First-principles data

crystal  space group  system  method  remark  result
bixbyite In2O3  Ia-3  Be on In's site, charge 0, spin 1/2, on the In site with 6 O at a mean 2.19 Å, about C1 symmetry, nucleus: In with 6 O at 2.09 to 2.21 Å, 2.18 Å from the atom with the most spin  DFT-HSE06  a lower, rearranged state exists  quadrupole coupling eQVzz/h of ¹¹⁵In -177 MHz; field-gradient asymmetry η 0.24; net spin on the atom (in its Voronoi cell) -0.009 electrons; net s spin on the atom (in its PAW sphere) -0.005 electrons; net p spin on the atom (in its PAW sphere) -0.007 electrons; net d spin on the atom (in its PAW sphere) -0.001 electrons
InGaZnO4  P2/m  W incorporated on the Ga sublattice (W(Ga)), Ga and Zn ordered in rows, charge +2, spin 1/2, about Cs symmetry, nucleus: In with 6 O at 2.15 to 2.32 Å, 3.73 Å from the atom with the most spin  r2SCAN on HSE06 geometries  sensitive to the k-mesh  quadrupole coupling eQVzz/h of ¹¹⁵In 211 MHz; net spin on the atom (in its Voronoi cell) 0.006 electrons